First-principles data

PET-OMat-S (machine-learned potential) gives Ge2SSe (P21/m) (remark: doubtful: it includes the strain energy of another functional's geometry) an E_f of -0.2 eV atom⁻¹.
r²SCAN gives hexagonal LaRh3B2 (P6/mmm, #191) an electronic DOS in a window of about ±0.4 eV centered on the Fermi energy of 0.422 states/eV per atom.